Computed values

With DFT-LDA, we obtain for the P_O defect in α-dilithium oxide (sublattice concentration 1/16) a net spin moment of the cell of 1 μB and a largest spin moment on one atom of 0.442 μB.
Calculations on the neutral V_O defect (4-fold site) in AlNiScO4 in Imma, No. 74 (28-site supercell) with r2SCAN+rVV10 (remark: not the ground state) yield a net spin moment of the cell of 8 μB and a largest spin moment on one atom of 1.666 μB.
With DFT-LDA, we obtain for the Cu_Cd defect in ordered Cd0.2Zn0.8O in I-4m2, No. 119 (sublattice concentration 1/5) (remark: doubtful) a net spin moment of the cell of 0.000 μB and a largest spin moment on one atom of 0.000 μB.
With DFT-LDA, we obtain for Hf substituting for W in scheelite SrWO4 in I41/a (25% Hf) a net spin moment of the cell of 2 μB.
With r2SCAN-L, we obtain for Ge substituting for Mo in CaMoO4 in C2/c (1 in 4) a net spin moment of the cell of 2 μB and a largest spin moment on one atom of 0.598 μB.
Calculations on F substituting for O (next to 2 Ca and 4 Sr) in SrCaO2 in P4/mmm (1 in 16) with r2SCAN+D3(BJ)-ATM (remark: doubtful: the moment doesn't fit the electron count, so bands are partly filled on this k-mesh) yield a net spin moment of the cell of 0.766 μB and a largest spin moment on one atom of 0.030 μB.
With SOGGA11, we obtain for the W_Co defect in AlCoMn2 in F-43m, No. 216 (12.5% W substitution) (remark: doubtful) a net spin moment of the cell of 13.09 μB and a largest spin moment on one atom of 2.556 μB.
With GGA-PBEsol, we obtain for Se substituting for I (5-fold site) in K2PtI6 in P4/mnc (1 in 24) a net spin moment of the cell of 1 μB and a largest spin moment on one atom of 0.348 μB.
Calculations on the neutral V_As defect (site 3 of 6) in AlIn5As6 in Pm, No. 6 (24-site supercell) with HSE (remark: doubtful) yield a net spin moment of the cell of 0.000 μB and a largest spin moment on one atom of 0.000 μB.
Calculations on the Cd_V defect in spinel V2FeO4 (sublattice concentration 1/8) with HISS yield a net spin moment of the cell of 3 μB and a largest spin moment on one atom of 3.996 μB.
Calculations on the Fe_Te defect in hexagonal gallium monotelluride (sublattice concentration 1/16) with DFT-LDA (remark: doubtful: the moment doesn't fit the electron count, so bands are partly filled on this k-mesh) yield a net spin moment of the cell of 2.494 μB and a largest spin moment on one atom of 2.829 μB.
Calculations on a neutral H vacancy (site 1 of 2) in N2H3I3 in P21/m (32-atom cell) with rVV10 yield a net spin moment of the cell of 0.999 μB and a largest spin moment on one atom of 0.321 μB.
Calculations on the Ag_Sr defect in TiZrSr2O6 in C2/m, No. 12 (sublattice concentration 1/6) with GGA-PBEsol yield a net spin moment of the cell of 1 μB and a largest spin moment on one atom of 0.352 μB.
Calculations on the neutral V_Ca defect in Ti2CaSrO6 in I-42m, No. 121 (40-site supercell) with r²SCAN yield a net spin moment of the cell of 2.001 μB and a largest spin moment on one atom of 0.103 μB.
With r²SCAN, we obtain for the neutral Ni_Ti defect in NiTiBaP2 in I-4m2, No. 119 (25-site supercell) (remark: doubtful: the moment doesn't fit the electron count, so bands are partly filled on this k-mesh) a net spin moment of the cell of 2.787 μB and a largest spin moment on one atom of 0.553 μB.
Calculations on the neutral V_Sr defect in NiRh4Sr2Sb3 in P-4m2, No. 115 (30-site supercell) with HSE (remark: doubtful) yield a net spin moment of the cell of 3.322 μB.
Calculations on Np2Na6O7N in P1, No. 1 (two solute atoms far from each other) with PBEsol+U yield a net spin moment of the cell of 6 μB and a largest spin moment on one atom of 2.225 μB.
With r2SCAN+D4, we obtain for the In_Si defect in silicon(IV) sulfide (SiS2) in P2_1/c, No. 14 (sublattice concentration 1/12) a net spin moment of the cell of 1 μB and a largest spin moment on one atom of 0.159 μB.
With SCAN+rVV10, we obtain for a neutral Zn vacancy (site 4 of 4) in Zn4S3Te in R3m (32-atom cell) (remark: doubtful) a net spin moment of the cell of 0.229 μB and a largest spin moment on one atom of 0.080 μB.
Calculations on Ge substituting for Co in hcp Co in P63/mmc (1 in 36) with MGGAC (remark: doubtful) yield a net spin moment of the cell of 61.57 μB.
Calculations on the neutral Li_i defect in FeRuMg2O6 in R3, No. 146 (40-site supercell) with GGA-PBEsol (remark: doubtful) yield a net spin moment of the cell of 9 μB and a largest spin moment on one atom of 3.314 μB.
With vdW-DF-cx, we obtain for the neutral V_Rb defect (10-fold site) in AuRb5O2Po in P4/mmm, No. 123 (36-site supercell) a net spin moment of the cell of 1 μB and a largest spin moment on one atom of 0.117 μB.
With MVS, we obtain for the neutral Vac_N defect in VNCl4 in P-1, No. 2 (36-site supercell) a net spin moment of the cell of 0.959 μB and a largest spin moment on one atom of 1.020 μB.
With rMS-RPBEl, we obtain for the Ag_Mg defect in MnMgRb2F6 in P4/mmm, No. 123 (sublattice concentration 1/4) (remark: not the ground state) a net spin moment of the cell of 19 μB and a largest spin moment on one atom of 4.432 μB.
Calculations on the neutral V_O defect (next to 1 Cr and 2 Pd) in a sheet of Pd2CrO6 (27-site supercell) with r²SCAN yield a net spin moment of the cell of 6 μB and a largest spin moment on one atom of 2.056 μB.
With HSE, we obtain for Sn substituting for P (site 4 of 5) in In4Al2NP5 in Pm (1 in 10) (remark: doubtful) a net spin moment of the cell of 0.250 μB and a largest spin moment on one atom of 0.067 μB.
Calculations on a neutral Cs vacancy in β-CsBiS2 in P21/c (32-atom cell) with GGA-PBEsol (remark: doubtful: the moment doesn't fit the electron count, so bands are partly filled on this k-mesh) yield a net spin moment of the cell of 0.703 μB and a largest spin moment on one atom of 0.093 μB.
Calculations on the Mn_As defect in cadmium diarsenide (CdAs2) in I4_122, No. 98 (sublattice concentration 1/16) with r²SCAN yield a net spin moment of the cell of 4 μB and a largest spin moment on one atom of 3.923 μB.
With DFT-LDA, we obtain for the neutral H_i defect in Pb3RuO6 in Cmc2_1, No. 36 (40-site supercell) a net spin moment of the cell of 7 μB and a largest spin moment on one atom of 0.934 μB.
Calculations on the Bi_S defect (site 2 of 2) in 4H-zinc monosulfide (sublattice concentration 1/16) with SCAN+rVV10 (remark: doubtful) yield a net spin moment of the cell of 0.042 μB and a largest spin moment on one atom of 0.011 μB.
Calculations on the N_S defect (site 1 of 5) in PtSn3S5Se3 in Pm, No. 6 (sublattice concentration 1/10) with DFT-LDA (remark: doubtful: the moment doesn't fit the electron count, so bands are partly filled on this k-mesh) yield a net spin moment of the cell of 0.875 μB and a largest spin moment on one atom of 0.652 μB.
Calculations on the Ni_Fe defect (site 2 of 2) in Fe2KRbSe4 in C2, No. 5 (sublattice concentration 1/8) with r²SCAN yield a net spin moment of the cell of 2 μB and a largest spin moment on one atom of 3.415 μB.